Computed values

compound	symmetry	system	method	average distance from each atom to its closest neighbor [Å]	geometric slab thickness excluding atomic radii [Å]	shortest interatomic distance [Å]
InAlN2	R3m	(11-20) surface, 6.6 Å film	r²SCAN	1.897	5.339	1.802